DFT results

1. MgHg$_2$(100) (space group I4/mmm), 9.8-Å-thick slab: MACE-MPA-0 (machine-learned potential) surface energy per unit area 0.45 J/m2
2. GaAlO$_3$(100) (space group Pmn2$_1$), 7.7-Å-thick slab: MACE-MPA-0 (machine-learned potential) (remark: doubtful: the cells may differ in a second way, such as a distortion that only some of them made, so their differences needn't come from the stated change) surface energy per unit area 1.06 J/m2
3. Re$_3$MoO$_{12}$ (space group P4/mmm), nitrogen incorporated on the oxygen sublattice (site 4 of 4), site fraction 1/24: DFT (PBEsol) substitution energy E$_{sub}$ 3.51 eV
4. Ta (tantalum), thin (001)-oriented layer, thickness ≈ 10 Å, W substituted for the outermost Ta: DFT (PBE) E$_{vac}$ − E$_F$ 4.04 eV
5. Ti$_3$Nb$_3$Al$_2$C$_4$ (space group P3m1), scandium incorporated on the titanium sublattice (site 2 of 3), 11.1% Sc substitution: DFT (PBEsol) DOS within ~0.4 eV of E$_F$ 0.308 states/eV per atom
6. LaBi$_3$, thin (111)-oriented layer, thickness ≈ 9 Å, In substituted for the outermost Bi: DFT (PBE) average distance from each atom to its closest neighbor 3.309 Å, vertical height h between the lowest and highest atoms 5.735 Å, nearest-neighbour distance from a substitution site to the rest of the slab 3.485 Å
7. La$_2$ScS$_3$ (space group Immm): SevenNet-l3i5 (machine-learned potential) compression modulus 90 GPa
8. Hg$_3$Li (space group P6$_3$/mmc), neutral mercury vacancy defect, periodic cell with 24 atoms: PBE+D4 DOS within ~0.4 eV of E$_F$ 0.316 states/eV per atom
9. Co (cobalt) (space group Fm$\bar{3}$m), (001) surface plane, 13.9-Å-thick slab: DFT (PBEsol) average distance from each atom to its closest neighbor 2.422 Å, separation of the film's two opposite outermost atomic planes 12.00 Å, shortest interatomic distance d$_{min}$ 2.401 Å
10. Li2InAlS4 (space group I-4), Ga substituting for In, 1 in 4: HSE06 hybrid DFT calculated widest DOS gap near the Fermi level E$_F$ 4.034 eV, calculated E$_{gap}$ (HOMO-LUMO) 4.034 eV
11. CoAlO$_3$ (space group R$\bar{3}$), gallium incorporated on the aluminum sublattice, site fraction 1/8: AM05+U calculated widest DOS gap near the Fermi level E$_F$ 2.584 eV, calculated E$_{gap}$ (HOMO-LUMO) 2.584 eV
12. rock-salt calcium oxide(110) (space group Fm$\bar{3}$m), 6.8-Å-thick slab: DFT (PBE) E$_{vac}$ − E$_{CBM}$ 1.49 eV; vs experiment: CaO (Fm-3m): electron affinity 1 eV
13. SnGeSeTe (space group Pm), freestanding sheet, number of layers: 1: r2SCAN+rVV10 enthalpy of formation -0.14 eV/atom
14. β-silicon nitride(0001) (space group P6$_3$/m), 4.4-Å-thick slab: DFT (PBEsol) E$_{vac}$ − E$_{CBM}$ 4.73 eV; vs experiment: Si3N4 (amorphous): electron affinity 2.1 eV
15. NbW$_4$ (space group Fmmm): DFT (PBEsol) DOS within ~0.2 eV of E$_F$ 0.412 states/eV per atom
16. Co$_2$PdNi$_2$ (space group I4mm): DFT-LDA DOS within ~0.4 eV of E$_F$ 1.197 states/eV per atom, spin polarization near the Fermi level -62.38 %, maximum atom-resolved spin moment 1.716 Bohr magnetons
17. SiGe (space group P$\bar{3}$m1), antimony incorporated on the silicon sublattice (next to 4 Si), site fraction 1/16: r2SCAN meta-GGA calculated E$_{gap}$ (HOMO-LUMO) 0.000 eV
18. Cu$_2$NiSn(100) (space group Ama2), 4.3-Å-thick slab: DFT (PBE) (remark: doubtful) DOS within ~0.2 eV of E$_F$ 0.677 states/eV per atom
19. MoVS$_2$Se$_2$ (space group P$\bar{6}$m2), chlorine incorporated on the sulfur sublattice, site fraction 1/8: PBE+D3(BJ) (remark: doubtful) DOS within ~0.4 eV of E$_F$ 0.400 states/eV per atom
20. InGaSb2 (space group P3m1), Te substituting for Sb (next to 3 Ga and 1 In), 5.56% Te: DFT (PBEsol) lattice parameter a 4.487 Å, unit-cell parameter c 7.325 Å, ⟨d⟩ from the doped site to its 4 NNs 2.848 Å, relative change in volume per atom 1.133 %
21. Ta$_3$Ge$_4$Si$_2$(001) (space group C2), 20.0-Å-thick slab: DFT (PBEsol) DOS within ~0.2 eV of E$_F$ 0.544 states/eV per atom
22. CaMnO$_3$ (calcium manganite) (space group Pnma), (100) surface plane, 7.9-Å-thick slab: DFT (PBEsol) (remark: not the ground state) ionisation energy 5.47 eV
23. Bi$_2$Sb$_2$SeTe$_5$ (space group Pm), freestanding sheet, number of layers: 1: rVV10 (remark: doubtful) E$_{vac}$ − E$_{CBM}$ 4.56 eV
24. C40 NbSi2 (space group P6222): DFT (PBE) DOS within ~0.4 eV of E$_F$ 0.323 states/eV per atom